Computed values

GeSe2 (I-42d)
functional: DFT-r2SCAN
strong-absorption onset (α = 10 μm⁻¹): 2.499 eV
R(589 nm): 27.24 %
n at 589 nm: 3.183
extinction coefficient k at 589 nm: 0.002
n at 193 nm: 1.978
extinction coefficient k at 193 nm: 1.849
expt.: GeSe2 (phase not stated): refractive index = 2.83 (at 589 nm, middle principal value)

orthorhombic MgIrRuCoC (Pmm2), superlattice period 4 + 4
functional: DFT-r2SCAN
volume per atom: 12 Å³/atom

hexagonal V2InC (P63/mmc)
functional: PBEsol+DMFT
long-time d-shell moment in the paramagnet (maximum over sites): 0.170 μB
largest instantaneous d-shell moment m_inst: 1.822 μB
m*/m_band: 1.238

Zr2InAl (Cmmm)
functional: OFR2
DOS near EF (about ±0.4 eV): 0.678 states/eV per atom

monoclinic BaPt2BiSb (P21/m)
functional: PET-MAD-S 1.6 (machine-learned potential)
formation enthalpy: -0.8 eV atom⁻¹

HfRu2Cu (P4/mmm)
functional: r2SCAN+rVV10
DOS near EF (about ±0.4 eV): 0.989 states/eV per atom

hexagonal HfCuGa (P63/mmc)
functional: DFT-PBEsol
formation enthalpy: -0.4 eV atom⁻¹

monoclinic FeReAu2Ga4 (P2/m), superlattice period 2 + 2
functional: DFT-HSE06
total magnetic moment per atom: 0.3 Bohr magnetons per atom

orthorhombic CaLaCu2Si4 (Amm2)
functional: DFT-PBEsol
volume per atom: 18 Å³/atom

monoclinic Rb2Al2BiAsH2 (Pm), superlattice period 3 + 3
functional: DFT-r2SCAN
volume per atom: 26 Å³/atom

Ni3GeTe2, 2D sheet
functional: MS-B86bl
E_vac − EF: 4.2 eV

Ir2PtNi (I-4m2)
functional: AM05
remark: doubtful: it includes the strain energy of another functional's geometry
formation enthalpy: 0.0 eV atom⁻¹

MnCo3Al2Ga2 (P4mm), 2 + 2 superlattice
functional: DFT (LDA)
formation enthalpy: -0.4 eV atom⁻¹

tetragonal V2FeRu (P4/mmm), superlattice period 1 + 1
functional: PBEsol+DMFT
long-time d-shell moment in the paramagnet (maximum over sites): 1.135 μB
largest instantaneous d-shell moment m_inst: 1.990 μB
m*/m_band: 2.083

PbAt2, 2D sheet, bilayer, 180° twist, At on top of At
functional: rev-vdW-DF2
theoretical direct band gap: 2.160 eV

trigonal ReMoS2SeTe (P3m1), superlattice period 1 + 1
functional: rev-vdW-DF2
DOS near EF (about ±0.4 eV): 0.346 states/eV per atom

trigonal BaMgPH (P3m1)
functional: PET-OMat-S (machine-learned potential)
B0: 39 GPa

orthorhombic VMoGe4 (Cmme), superlattice period 2 + 2
functional: DFT-HSE06
DOS near EF (about ±0.4 eV): 0.294 states/eV per atom

rhombohedral ZnCdTi2O6 (R3), superlattice period 1 + 1
functional: MACE-MPA-0+D3(BJ) (machine-learned potential)
volume per atom: 11 Å³/atom

monoclinic IrRhCo8 (P2/m), superlattice period 1 + 1
functional: mBEEF
DOS near EF (about ±0.4 eV): 0.738 states/eV per atom
near-EF spin polarization: -46.83 %
highest spin moment of any atom: 1.930 μB

monoclinic Ba2CPNIBr (Pm), superlattice period 2 + 2
functional: DFT-r2SCAN
formation enthalpy: -1.4 eV atom⁻¹

tetragonal HfBiSb (P4/nmm), superlattice period 1 + 1
functional: vdW-DF
remark: doubtful
stiffness matrix element C12: 70.84 GPa

tetragonal MnCoZn2 (P4/mmm)
functional: AM05
theoretical Eg: 0.0 eV

rhombohedral CsNiS2 (R-3m)
functional: DFT-PBEsol
volume per atom: 21 Å³/atom

orthorhombic NbIrSi (Pnma)
functional: PBEsol+DMFT
long-time d-shell moment in the paramagnet (maximum over sites): 0.068 μB
largest instantaneous d-shell moment m_inst: 1.717 μB
m*/m_band: 1.070

monoclinic Mg2YLuAu4Zn4 (P2/m), superlattice period 1 + 1
functional: SevenNet-l3i5 (machine-learned potential)
VRH shear modulus G: 17.30 GPa
Hill-averaged Young's modulus: 48.45 GPa
νH: 0.401
polycrystalline longitudinal sound velocity: 3.280 km s⁻¹
transverse acoustic velocity vT in polycrystalline form: 1.336 km s⁻¹
ΘD (elastic): 167.4 K

orthorhombic MnCu (Pmma), superlattice period 2 + 2
functional: DFT-r2SCAN
DOS near EF (about ±0.4 eV): 0.877 states/eV per atom

tetragonal Ir2Co3 (I4/mmm)
functional: vdW-DF-cx
DOS near EF (about ±0.4 eV): 1.360 states/eV per atom
near-EF spin polarization: -8.88 %
highest spin moment of any atom: 1.388 μB

Sr2Mg2BiSb (P4/nmm), 2 + 2 superlattice
functional: SOGGA
theoretical Eg: 0.0 eV

monoclinic Ti8CoIr (P21/m), superlattice period 2 + 2
functional: MACE-MPA-0 (machine-learned potential)
VRH shear modulus G: 44.57 GPa
Hill-averaged Young's modulus: 121.0 GPa
νH: 0.357
polycrystalline longitudinal sound velocity: 5.461 km s⁻¹
transverse acoustic velocity vT in polycrystalline form: 2.575 km s⁻¹
ΘD (elastic): 344.8 K

orthorhombic Ba2CaMgPb2 (Pmc21), superlattice period 1 + 1
functional: DFT-r2SCAN
harmonic mean of the directional hole effective masses: 0.307 m₀

ordered InSe0.5S0.5, 2D sheet, two monolayers in the same orientation, sulfur above selenium
functional: r2SCAN+rVV10
theoretical direct band gap: 1.791 eV